First-principles data

c-boron nitride, strontium replacing boron
functional: r²SCAN
remark: this charge state isn't settled
strontium Bader net charge at a total defect charge of +2: 1.42 e
strontium Bader net charge at a total defect charge of +1: 1.39 e